{"formula": "ZrO₂ with the monoclinic P21/c structure and dual cation substitution by Gd (12.5%) and Nb (12.5%)", "case": "stress-free, one quasi-random Zr24Gd4Nb4O64 cell", "xc": "DFT-PBEsol", "remark": "not checked against measurements", "average high-frequency dielectric constant ε∞": 5.44}
{"formula": "V-doped m-Hf₀.₅Zr₀.₅O₂ (space group P21/c), 12.5% V and 3.12% charge-compensating vacancies on the cation sites", "case": "stress-free, one quasi-random Zr14Hf13V4O64 cell", "xc": "DFT-PBEsol", "remark": "not checked against measurements", "average high-frequency dielectric constant ε∞": 5.43}
{"formula": "Hf₀.₅Zr₀.₅O₂ with the monoclinic P21/c structure, Cr acceptors on 12.5% of the cation sublattice, O-site vacancies (3.12%) providing charge compensation", "case": "stress-free, one quasi-random Hf14Zr14Cr4O62 cell", "xc": "r2SCAN+rVV10", "remark": "not checked against measurements", "average high-frequency dielectric constant ε∞": 4.83}
{"formula": "Hf₀.₅Zr₀.₅O₂ in the tetragonal P42/nmc structure with Pb replacing 3.12% of the cations, charge-balanced by vacancies on 1.56% of the O sites", "case": "stress-free, one quasi-random Zr16Hf15PbO63 cell", "xc": "DFT-HSE06", "remark": "not checked against measurements; the tetragonal cell is distorted, and is tetragonal only on average; the cell is held, and may deform if free", "average high-frequency dielectric constant ε∞": 4.59}
{"formula": "polar orthorhombic (Pca21) HfO2 with Gd on 6.25% of the cation sites and Ta on 6.25% of the cation sites", "case": "stress-free, one quasi-random Hf28Gd2Ta2O64 cell", "xc": "DFT-PBEsol", "remark": "not checked against measurements", "average high-frequency dielectric constant ε∞": 5.18}
{"formula": "tetragonal (P42/nmc) HfO2 with Y on 12.5% of the cation sites and Nb on 12.5% of the cation sites", "case": "stress-free, one quasi-random Hf24Y4Nb4O64 cell", "xc": "DFT-HSE06", "remark": "not checked against measurements; the tetragonal cell is distorted, and is tetragonal only on average", "average high-frequency dielectric constant ε∞": 4.49}
{"formula": "monoclinic (P21/c) Hf0.5Zr0.5O2 with Nd on 18.8% of the cation sites and compensating vacancies on 4.69% of the O sites", "case": "stress-free, one quasi-random Hf13Zr13Nd6O61 cell", "xc": "DFT-PBEsol", "remark": "not checked against measurements; a more distorted form of the stress-free monoclinic phase is lower", "average high-frequency dielectric constant ε∞": 4.96}
{"formula": "t-HfO₂ (space group P42/nmc) co-doped with 6.25% Al and 3.12% Ti on cation sites plus 1.56% compensating V_O per O site", "case": "stress-free, one quasi-random Hf29Al2TiO63 cell", "xc": "r2SCAN+rVV10", "remark": "not checked against measurements; the tetragonal cell is distorted, and is tetragonal only on average", "average high-frequency dielectric constant ε∞": 4.66}
{"formula": "ZrO₂ with the monoclinic P21/c structure and dual cation substitution by Gd (6.25%) and Ta (6.25%)", "case": "stress-free, one quasi-random Zr28Gd2Ta2O64 cell", "xc": "DFT-r2SCAN", "remark": "not checked against measurements", "average high-frequency dielectric constant ε∞": 4.86}
{"formula": "Ca-doped polar orthorhombic Hf₀.₅Zr₀.₅O₂ (Pca2₁) with Ca on 3.12% of cation sites and charge-compensating vacancies on 1.56% of O sites", "case": "stress-free, one quasi-random Zr16Hf15CaO63 cell", "xc": "r2SCAN+rVV10", "remark": "not checked against measurements", "average high-frequency dielectric constant ε∞": 4.83}
{"formula": "HfO₂ in the tetragonal P42/nmc structure with Ba replacing 3.12% of the cations, charge-balanced by vacancies on 1.56% of the O sites", "case": "clamped to the polar phase's (111) plane at +1% biaxial strain, in its own lowest orientation, one quasi-random Hf31BaO63 cell", "xc": "DFT (LDA)", "remark": "not checked against measurements; the tetragonal cell is distorted, and is tetragonal only on average", "average high-frequency dielectric constant ε∞": 5.17}
{"formula": "t-ZrO₂ (space group P42/nmc) co-doped with 3.12% Y and 3.12% Sc on cation sites plus 1.56% compensating V_O per O site", "case": "stress-free, one quasi-random Zr30YScO63 cell", "xc": "DFT-PBEsol", "remark": "not checked against measurements", "average high-frequency dielectric constant ε∞": 5.52}
{"formula": "tetragonal (P42/nmc) ZrO2 with La on 6.25% of the cation sites and Ta on 6.25% of the cation sites", "case": "clamped to the polar phase's (001) plane at 0% biaxial strain, in its own lowest orientation, one quasi-random Zr28La2Ta2O64 cell", "xc": "DFT-r2SCAN", "remark": "not checked against measurements", "average high-frequency dielectric constant ε∞": 5.03}
{"formula": "ZrO₂ in the tetragonal P42/nmc phase", "case": "clamped to the polar phase's (001) plane at -1% biaxial strain, in its own lowest orientation", "xc": "DFT-PBEsol", "remark": "not checked against measurements", "average high-frequency dielectric constant ε∞": 5.58}
{"formula": "Hf₀.₅Zr₀.₅O₂ with the monoclinic P21/c structure, Dy acceptors on 12.5% of the cation sublattice, O-site vacancies (3.12%) providing charge compensation", "case": "stress-free, one quasi-random Hf14Zr14Dy4O62 cell", "xc": "DFT (LDA)", "remark": "not checked against measurements", "average high-frequency dielectric constant ε∞": 4.99}
{"formula": "tetragonal (P42/nmc) Hf0.5Zr0.5O2", "case": "clamped to the polar phase's (101) plane at -1% biaxial strain, in its own lowest orientation, one quasi-random Hf16Zr16O64 cell", "xc": "DFT-r2SCAN", "remark": "not checked against measurements", "average high-frequency dielectric constant ε∞": 4.91}
{"formula": "Ta-doped m-ZrO₂ (space group P21/c), 12.5% Ta and 3.12% charge-compensating vacancies on the cation sites", "case": "stress-free, one quasi-random Zr27Ta4O64 cell", "xc": "DFT-PBEsol", "remark": "not checked against measurements", "average high-frequency dielectric constant ε∞": 5.35}
{"formula": "HfO₂ in the tetragonal P42/nmc structure with Mn replacing 3.12% of the cations, charge-balanced by vacancies on 1.56% of the O sites", "case": "stress-free, one quasi-random Hf31MnO63 cell", "xc": "DFT-PBEsol", "remark": "not checked against measurements; the tetragonal cell is distorted, and is tetragonal only on average; the cell is held, and may deform if free", "average high-frequency dielectric constant ε∞": 5.14}
{"formula": "Hf₀.₂₅Zr₀.₇₅O₂ in space group Pca2₁ (No. 29)", "case": "stress-free, one quasi-random Zr24Hf8O64 cell", "xc": "DFT (LDA)", "remark": "not checked against measurements", "average high-frequency dielectric constant ε∞": 5.42}
{"formula": "tetragonal (P42/nmc) Hf0.5Zr0.5O2 with Sr on 3.12% of the cation sites and compensating vacancies on 1.56% of the O sites", "case": "clamped to the polar phase's (111) plane at +2% biaxial strain, in its own lowest orientation, one quasi-random Zr16Hf15SrO63 cell", "xc": "DFT (LDA)", "remark": "not checked against measurements; the tetragonal cell is distorted, and is tetragonal only on average", "average high-frequency dielectric constant ε∞": 5.30}
{"formula": "gallium and fluorine co-doped monoclinic ZrO₂ (P21/c) with cation-site and anion-site dopant fractions of 12.5% and 6.25% respectively", "case": "stress-free, one quasi-random Zr28Ga4O60F4 cell", "xc": "DFT-r2SCAN", "remark": "not checked against measurements", "average high-frequency dielectric constant ε∞": 4.63}
{"formula": "niobium and nitrogen co-doped monoclinic Hf₀.₅Zr₀.₅O₂ (P21/c) with cation-site and anion-site dopant fractions of 12.5% and 6.25% respectively", "case": "stress-free, one quasi-random Hf14Zr14Nb4O60N4 cell", "xc": "DFT (LDA)", "remark": "not checked against measurements", "average high-frequency dielectric constant ε∞": 5.64}
{"formula": "Ti-doped tetragonal HfO₂ (P42/nmc) with 6.25% of the cation sites substituted", "case": "stress-free, one quasi-random Hf30Ti2O64 cell", "xc": "r2SCAN+rVV10", "remark": "not checked against measurements; the tetragonal cell is distorted, and is tetragonal only on average; the cell is held, and may deform if free", "average high-frequency dielectric constant ε∞": 4.82}
{"formula": "monoclinic (P21/c) HfO2 with Fe on 18.8% of the cation sites and compensating vacancies on 4.69% of the O sites", "case": "stress-free, one quasi-random Hf26Fe6O61 cell", "xc": "DFT-PBEsol", "remark": "not checked against measurements; the gap is narrow, which makes responses unsure; an electronic state is unsure", "average high-frequency dielectric constant ε∞": 5.41}
{"formula": "HfO₂:Gd,Ge (P21/c monoclinic), Gd on 12.5% and Ge on 6.25% of cation sites, compensating vacancies on 3.12% of O sites", "case": "stress-free, one quasi-random Hf26Gd4Ge2O62 cell", "xc": "DFT (LDA)", "remark": "not checked against measurements; a more distorted form of the stress-free monoclinic phase is lower", "average high-frequency dielectric constant ε∞": 4.82}
{"formula": "Hf₀.₅Zr₀.₅O₂ in the tetragonal P42/nmc structure with Ca replacing 6.25% of the cations, charge-balanced by vacancies on 3.12% of the O sites", "case": "clamped to the polar phase's (001) plane at -2% biaxial strain, in its own lowest orientation, one quasi-random Hf15Zr15Ca2O62 cell", "xc": "DFT (LDA)", "remark": "not checked against measurements; the tetragonal cell is distorted, and is tetragonal only on average", "average high-frequency dielectric constant ε∞": 5.22}
{"formula": "monoclinic (P21/c) HfO2 with Lu on 18.8% of the cation sites and compensating vacancies on 4.69% of the O sites", "case": "stress-free, one quasi-random Hf26Lu6O61 cell", "xc": "DFT-PBEsol", "remark": "not checked against measurements", "average high-frequency dielectric constant ε∞": 4.75}
{"formula": "N-substituted t-phase Hf₀.₅Zr₀.₅O₂ (space group P42/nmc), 3.12% of anion sites N, 1.56% of O sites vacant for charge compensation", "case": "clamped to the polar phase's (001) plane at 0% biaxial strain, in its own lowest orientation, one quasi-random Hf16Zr16O61N2 cell", "xc": "DFT-r2SCAN", "remark": "not checked against measurements; the tetragonal cell is distorted, and is tetragonal only on average", "average high-frequency dielectric constant ε∞": 4.95}
{"formula": "HfO₂ with the monoclinic P21/c structure, Bi acceptors on 12.5% of the cation sublattice, O-site vacancies (3.12%) providing charge compensation", "case": "stress-free, one quasi-random Hf28Bi4O62 cell", "xc": "DFT-HSE06", "remark": "not checked against measurements", "average high-frequency dielectric constant ε∞": 4.40}
{"formula": "HfO₂:Gd,Ti (P21/c monoclinic), Gd on 6.25% and Ti on 3.12% of cation sites, compensating vacancies on 1.56% of O sites", "case": "stress-free, one quasi-random Hf29Gd2TiO63 cell", "xc": "r2SCAN+rVV10", "remark": "not checked against measurements", "average high-frequency dielectric constant ε∞": 4.58}
{"formula": "Lu/Nb co-doped tetragonal ZrO₂ (P42/nmc) with 6.25% Lu and 6.25% Nb on the cation sites", "case": "stress-free, one quasi-random Zr28Lu2Nb2O64 cell", "xc": "DFT-PBEsol", "remark": "not checked against measurements", "average high-frequency dielectric constant ε∞": 5.60}
{"formula": "cation–anion codoped Pca2₁ HfO₂ (Gd on 6.25% of cation sites, F on 3.12% of anion sites)", "case": "stress-free, one quasi-random Hf30Gd2O62F2 cell", "xc": "DFT-r2SCAN", "remark": "not checked against measurements", "average high-frequency dielectric constant ε∞": 4.61}